Calculated properties

| Crystal | Symmetry | Case | Functional | Remark | Result |
|---|---|---|---|---|---|
| bare Ta(110) | - | ordered monolayer of the thiol C6H6S (R-SH → RS* + ½ H2, R = phenyl), 3.72 molecules per nm², 2 per cell | rev-vdW-DF2 | a packing with broken molecules is lower, so the layer may not last | average number of molecule–surface bonds 6.5 per molecule; bond length ⟨r(C_mol–Ta_surf)⟩ 2.45 Å; bond length ⟨r(S_mol–Ta_surf)⟩ 2.65 Å |
| conversion of BH2N(C(CH3)(NCH(CH3)2))(CH(CH3)2) adsorbed on Cu(111) into surface-bound BHN(C(CH3)(NCH(CH3)2))(CH(CH3)2) and one hydrogen adatom | - | - | RPBE//rev-vdW-DF2 | not checked against measurements | ΔEr (each adsorbed species calculated separately) 0.17 eV |
| gas-phase dissociative electron attachment e⁻ + RuCpMe → RuCp + CH3⁻ | - | - | r2SCAN-D4//ωB97X-D3(BJ) | not checked against measurements | 0 K thermochemical threshold energy 3.03 eV |
| t-Hf0.5Zr0.5O2:Mn (P42/nmc) with 9.38% Mn on the cation sublattice and 4.69% charge-compensating V_O on the O sublattice | - | fully relaxed, single Zr15Hf14Mn3O61 SQS | r2SCAN+rVV10 | the tetragonal cell is distorted, and is tetragonal only on average; an electronic state is unsure | ECN(Mn) 5.5; average bond length of Mn 2.203 Å; ECN(Hf) 6.7; average bond length of Hf 2.130 Å; ECN(Zr) 6.8; average bond length of Zr 2.153 Å |
| O-modified TiN(100) (1.4 O nm⁻² added to the bare surface) | - | recoil ejection of O from the surface, outermost O coordinated to 1 Ti of the surface, kicked straight out along the normal, lateral cell area 0.71 nm², 0 K | r2SCAN molecular dynamics | not checked against measurements | estimated residual outward kinetic energy of O after escape, for a recoil energy of 8.496 eV 0.46 eV; estimated residual outward kinetic energy of O after escape, for a recoil energy of 10.98 eV 3.22 eV |
| α-quartz SiO2 | P3221 | B on Si's site next to C on Si's site, charge 0, spin 1/2, about C1 symmetry, nucleus: Si with 4 O at 1.60 to 1.66 Å, 1.66 Å from the atom with the most spin | hybrid DFT (HSE06) | the isotropic part lacks core polarization | isotropic hyperfine constant a(²⁹Si) 39.6 MHz; ²⁹Si anisotropic HFCC A_aniso (A∥ = A_iso + 2A_aniso) 0.90 MHz |
| diamond cubic Si | Fd-3m | interstitial Sc, charge +1, spin 1, about C3v symmetry, nucleus: Si with 4 Si at 2.32 to 2.49 Å and 1 Sc at 2.51 Å, 2.51 Å from the atom with the most spin, mean of 3 alike | hybrid DFT (HSE06) | the ground state is unsure; the isotropic part lacks core polarization | ²⁹Si HFC Axx (principal value of smallest magnitude) -23.6 MHz; ²⁹Si principal hyperfine coupling constant (intermediate in magnitude) -24.1 MHz; ²⁹Si A-tensor eigenvalue of greatest magnitude -29.5 MHz |
| bare monoclinic HfO2(-111) | - | ligand transfer O* + SOCl2 → O-SOCl* + Cl*, which hands Cl to a top Hf atom (originally bonded to 6 O), 1.31 nm² cell | r2SCAN+rVV10 | the saddle covers only a later part of the step | Bader charge of the reacting Hf atom in the activated complex 2.71 e; Bader charge of the reacting O atom in the activated complex -1.29 e; Bader charge of the reacting S atom in the activated complex 2.01 e; Bader charge of the reacting Cl atom in the activated complex -0.51 e |